1. Sc2Tc3Ga (P63/mmc): PBEsol theoretical density 7.67 g cm⁻³, DOS(E_F) 0.64 per eV per atom
2. NaCu3Hf2O6 (C2/m): r2SCAN heat of formation -2.29 eV/atom
3. YCoGe (P4/nmm), no spin: r2SCAN V/N 18.0 A^3/atom
4. Sr3GaTe4 (R-3m): HSE06 calculated bandgap energy 1.75 eV